| formula | symmetry | case | method | remark | formation energy [eV per atom] |
|---|---|---|---|---|---|
| KMnCO<sub>3</sub>F | No. 187 | - | r²SCAN | not the ground state | -2.1 |
| CsTlTiBr<sub>6</sub> | No. 156 | - | r²SCAN | doubtful: it includes the strain energy of another functional's geometry | -1.6 |
| FeCoNi2 | Pmmm | - | GGA-PBEsol | not the ground state | 0.1 |
| Fe<sub>2</sub>CoPt | No. 38 | - | GGA-PBE | - | -0.1 |
| GeHf<sub>2</sub>N<sub>4</sub> | No. 6 | - | PET-OMAD-S (machine-learned potential) | - | -1.1 |
| GaAlNP | No. 25 | - | SevenNet-0 (machine-learned potential) | - | -0.5 |
| WMoS<sub>4</sub> | No. 11 | - | PBE+D3(BJ) | - | -0.8 |
| Ge<sub>5</sub>Si<sub>7</sub> | No. 8 | - | r²SCAN | doubtful: it includes the strain energy of another functional's geometry | 0.0 |
| Pt<sub>3</sub>PdGeSi<sub>3</sub> | No. 6 | - | LDA | - | -0.6 |
| Mg<sub>5</sub>Sn<sub>2</sub>O<sub>7</sub> | No. 12 | - | PBE+D3(BJ) | - | -2.1 |
| NiVO<sub>3</sub> | No. 63 | - | vdW-DF | doubtful: it includes the strain energy of another functional's geometry | -1.9 |
| LiCo3C | Pm-3m | spins ferromagnetic | GGA-PBEsol | - | 0.0 |
| Sn2GeSiO8 | Cmm2 | - | PBE+D3(BJ) | - | -1.8 |
| AgZnAs | No. 216 | - | SevenNet-l3i5 (machine-learned potential) | - | 0.0 |
| indium tantalate | No. 65 | - | GGA-PBE | - | -2.3 |
| Hf<sub>3</sub>ZrS<sub>8</sub> | No. 10 | - | PBE+D3(BJ) | - | -1.7 |
| LiLaSn<sub>2</sub>O<sub>6</sub> | No. 25 | - | GGA-PBE | doubtful: it includes the strain energy of another functional's geometry | -2.1 |
| SiAsCl | No. 46 | - | r2SCAN+D3(BJ) | doubtful: it includes the strain energy of another functional's geometry | -0.1 |
| TaW<sub>3</sub> | No. 225 | - | r²SCAN | - | -0.1 |
| MnFe<sub>7</sub>B<sub>4</sub> | No. 35 | - | MACE-MPA-0 (machine-learned potential) | - | -0.3 |
| Co<sub>3</sub>PtSi<sub>8</sub> | No. 47 | - | revPBE | doubtful: it includes the strain energy of another functional's geometry | -0.4 |
| Pt<sub>2</sub>SSe<sub>3</sub> | No. 6 | Pm configuration, 33% heteroatomic pairs | SevenNet-l3i5 (machine-learned potential) | doubtful: it includes the strain energy of another functional's geometry | -0.4 |
| NbWGeSi<sub>3</sub> | No. 38 | - | GGA-PBEsol | - | -0.4 |
| Ni9Sn2Tm | No. 127 | - | GGA-PBE | - | -0.2 |